DFT results

When a sheet of SnZnTe2 (space group P63mc) (1 layer) is calculated with HSE06+D3(BJ) (remark: doubtful), the ionization potential is 6.18 eV. We ran r2SCAN on the (100) face of orthorhombic Ca₆AuZn₅ (space group Cmmm, #65) (7.7 Å thick) and found that its E_vac − EF is 3.07 eV. When the (11-20) surface of Ba2Au2SnAs (space group P-6m2) (4.6 Å film) is calculated with HSE06, the density of states within about 0.2 eV of the Fermi energy is 0.532 states/eV per atom. We ran SOGGA on a neutral missing Cu atom (next to 8 Pt and 4 Ru) in tetragonal RuPt₄Cu₂Al (space group P4/mmm, #123) (32-site supercell) and found that its density of states within about 0.4 eV of the Fermi energy is 0.974 states/eV per atom.